Calculated properties

Crystal	System	Functional	Remark	C_Q (e²qQ/h) of ¹⁷O [MHz]	Quadrupole asymmetry parameter η
amorphous In-Zn mixed oxide with a molar In-to-Zn ratio of 1:5	O atom (bonded to 4 Zn; 2.59 Å from the defect) at interstitial H (charge -1; as H on metal; nearest metals Zn at 1.7 Å, Zn at 1.8 Å, Zn at 2.2 Å, Zn at 2.7 Å and Zn at 2.7 Å)	r2SCAN	such values missed their lab check; a learned potential made the glass; usually not the lowest form at this charge	2.18	0.82